First-principles data

- CaAuZn2, (010)-cut slab, approximately 10 Å thick, indexed in the ordered unit cell, with Sr on the outermost Ca sites: r2SCAN electronic density of states near the Fermi level (within about 0.2 eV) 0.580 states/eV per atom